DFT results

SnMg₂O₄ in Pbam | r²SCAN | magnetic moment per atom 0.00 μB per atom
Cs2Ge2SiO7 in Cc, (010) surface | band alignment in G0W0 (on r2SCAN's bands) | G0W0 ionization potential 5.89 eV | G0W0 electron affinity -0.26 eV
Fe₂Mn₃Ge₂Si in Cm | r²SCAN | heat of formation -0.11 eV atom⁻¹
Al₂GeTe in I4̄2d | HSE06 | theoretical energy gap 1.61 eV
BaSi₂S₅ in I4̄2d | r²SCAN | bulk elastic modulus 33 GPa
(112̄2) Ti₃Sc₂Ge₃ surface in P6₃/mcm | r²SCAN | surface formation energy 1.44 J/m²
Co₂Mo₂W₃Sc₄Li₂Na in P4/mmm | r²SCAN (remark: the magnetic order is undecided) | maximum on-site magnetic moment 1.24 μB | Js 0.02 T | magnitude of the spin polarization at the Fermi level 3 % | energy advantage of parallel spin alignment over the best alternative arrangement 3 meV per magnetic atom
(0001) Nb₄Tl₅Se₈ surface in R3m | r2SCAN+rVV10 | WF 3.54 eV
Al₇Cu₂₄Te in Pm3̄m | r²SCAN | magnetic moment per atom 0.00 μB per atom
CuCaSb in P6₃/mmc | r²SCAN | magnetic moment per atom 0.00 μB per atom
Nb₅Ta₆Au₃CaO₃₀ in R3 | r²SCAN | heat of formation -2.71 eV atom⁻¹
Sc₂Y₂SrSi₂S in P4/nmm | r²SCAN | heat of formation -1.14 eV atom⁻¹
BaCaTi2O6 in C2/c | HSE06 | heat of formation -3.24 eV atom⁻¹
Tb2Ge2O7 in Fd-3m | r²SCAN | modulus of elasticity in shear 124 GPa | Young's modulus 312 GPa
(001) Ir₂Os surface in Cmcm | RPBE (remark: on the first side of (001), nearest to Os) | E_ads(dissociated N₂, adjacent fragments, RPBE) 0.48 eV
Al₂Ni₂NaGe₂SbO₁₂ in R3 | r2SCAN+U (remark: the magnetic order is undecided) | magnetic moment per atom 0.20 μB per atom